DFT results

Compound, Case, Method, Remark, (+2/+1) CTL above the VBM [eV], (+1/0) CTL above the VBM [eV]
extra Ba atom in porous OSG (SiCOH) with CH3:Si = 2:3, average of the lowest-energy sites of the cells, DD-PBE0 on r2SCAN geometries, not checked against measurements; the glass is a bond-switching model, 6.82, 6.82